Formula  Symmetry  System  Method  Remark  Result
NiAs-type SnCu  P63/mmc  -  LDA  -  DOS within ~0.2 eV of EF 0.318 states/eV per atom; avg. Fermi velocity vF 11.81 10⁵ m/s
tetragonal VTaAl6  P4/mmm  -  r²SCAN  -  ΔHf -0.35 eV per atom
tetragonal TiTa2Cr  P4/mmm  -  RPA@r2SCAN  -  ΔHf 0.07 eV per atom
D023 Pd3In  -  -1% isotropic strain within the (100) plane  r²SCAN  -  frequency of the lowest Γ-point optical mode (negative values denote imaginary frequencies) 99.51 cm⁻¹
tetragonal BeMgZn2Te4  P-42m  -  GGA-PBEsol  -  ΔHf -0.46 eV per atom
LiHg2AlSe4  I-4  -  PET-MAD-S 1.6+D3(BJ) (machine-learned potential)  -  volume 25.6 Å^3/atom
trigonal RuCoPbO6  P312  under 4 GPa pressure  MACE-MPA-0 (machine-learned potential)  -  frequency of the lowest Γ-point optical mode (negative values denote imaginary frequencies) 68.41 cm⁻¹
LiAgIn2S4  I-4  -  GGA-PBEsol  -  volume 23.1 Å^3/atom
orthorhombic Cs2VI3F  Immm  uniaxial [010] strain of +3%, laterally clamped  MS1  -  net magnetization 0.43 Bohr magnetons per atom
rhombohedral NbRu3Si4  R3  -  GGA-PBEsol  -  volume 13.5 Å^3/atom
Sn4S7Se  R3m  at 1.5 GPa  sX-LDA  -  calculated Eg^dir 1.384 eV
ZnIr2Ga  Fm-3m  -  rev-vdW-DF2  -  DOS within ~0.2 eV of EF 0.239 states/eV per atom; avg. Fermi velocity vF 9.878 10⁵ m/s
trigonal Ti3TaAl2C2  P3m1  -  HSE  -  ΔHf -0.83 eV per atom
tetragonal Pt4Pb  I4/m  -  HSE  without LO-TO splitting  top zone-centre optical mode 149 cm⁻¹
orthorhombic Ti2IrCo5  Amm2  -  r2SCAN+rVV10  -  calculated electronic band gap 0.00 eV
RbKTl2Au4Te4  C2/m  -  LAK  doubtful: it includes the strain energy of another functional's geometry  ΔHf -0.55 eV per atom